Calculated properties

r2SCAN run on SrCu2Ga2 [P4/nmm] finished: ΔH_f = -0.31 eV atom⁻¹